GdCr4Al8 (I4/mmm): theory against experiment

### Lattice constant a
| source | value | notes |
|---|---|---|
| PBE+U | 8.958 Å | calculated |
| expt. | 8.967 Å | CeMn4Al8 type |

### Lattice constant c
| source | value | notes |
|---|---|---|
| PBE+U | 5.058 Å | calculated |
| expt. | 5.128 Å | CeMn4Al8 type |